DFT results

ωB97M-V//r²SCAN+rVV10 gives acetic acid adsorbed on hydroxylated bixbyite In2O3(111), with 3.4 bridging OH per nm² (coverage 0.56 per nm², reacted: split into C2H3O2 (on In) and H (on O), 1 O-H bond opened) (remark: not checked against measurements; other products may be lower) a reactive adsorption energy from the gas (negative if exothermic) of -1.97 eV.

r²SCAN on HSE06 geometries gives the Fe interstitial in Si-I (charge 0, spin 1, about Td symmetry, nucleus: Si with 4 Si at 2.34 to 2.36 Å, 4.74 Å from the atom with the most spin, mean of 4 alike) a net spin on the atom (in its Voronoi cell) of 0.001 electrons.